gas-phase dissociative electron attachment e⁻ + Ni(CO)(N2) → Ni(N2)⁻ (as loosely held pieces) + CO by PBE0-D3(BJ)//ωB97X-D3(BJ) (remark: not checked against measurements; the double hybrid and the other functionals disagree) => thermochemical onset at 0 K 1.57 eV